Within r2SCAN, N1 Ti3 Zn3 in No. 227 is found to have a lowest energy change on exchanging the positions of two dissimilar atoms of 3.15 eV.
Within r2SCAN+rVV10, S1 Sb3 Sc4 in No. 65 is found to have an E$_f$ of -1.33 eV per atom.
Within r2SCAN, Cu4 Mg8 Y1 in No. 139 is found to have a total magnetic moment per atom of 0.00 Bohr magnetons per atom.
Within r2SCAN, against HSE06's band edges, N on O's site in CaGeO3 wollastonite in P-1 is found to have a N defect level depth (deepest level) of 2.60 eV and an acceptor transition level relative to the valence band maximum of 2.82 eV.
Within r2SCAN+rVV10, the (013) surface of Sr3Cu4Ge4 in Immm is found to have a specific surface energy of 1.12 J/m^2.
Within DD-r2SCANH with spin-orbit coupling, chalcopyrite BeGeAs$_2$ is found to have a calculated band-gap energy of 1.19 eV.
Within r2SCAN, Al1 Se3 Si1 in No. 162 is found to have a G of 16 GPa and an E of 41 GPa.
Within HSEsol, Ba2 Sn1 Te3 in No. 15 is found to have a calculated band-gap energy of 2.11 eV.
Within r2SCAN, N3 Na1 Ta2 in No. 164 is found to have a total magnetic moment per atom of 0.00 Bohr magnetons per atom.
A (21$\bar{3}$0) slab of Al3 Nb2 Pt1 in No. 194 was studied in r2SCAN+rVV10, where its work function equals 4.18 eV.
Within r2SCAN, Br in dilute solid solution in N1 Si1 Ti2 in No. 194 is found to have a ΔH$_{sol}$(Br on N site) of 4.58 eV, a solution energy of Br on the N site at saturation of 6.13 eV and a Br_N defect relaxation volume ΔV$_{rel}$ of 17.6 Å³.
YIrSi in Pnma was studied in r2SCAN, where its V/N equals 17.9 Å3/atom.
The (0001) surface of Mn3TeO6 in R-3 was studied in r2SCAN+U (remark: with the H2O split), where its H$_2$O adsorption energy at a metal or metalloid cation site equals -0.95 eV and its adsorption energy difference (H$_2$O minus NH$_3$) at a metal or metalloid cation site equals -0.05 eV.
La3 Pd4 Zn4 in No. 71 was studied in r2SCAN+rVV10, where its E$_f$ equals -0.71 eV per atom.
A (1 1 2) slab of Pb1 Th1 in No. 141 was studied in r2SCAN, where its ΔE$_{ads}$ of undissociated NH$_3$ at the r²SCAN level equals -0.98 eV.
Within r2SCAN+rVV10, the (110) surface of In32P31O in P-43m is found to have a specific surface energy of 0.83 J/m^2.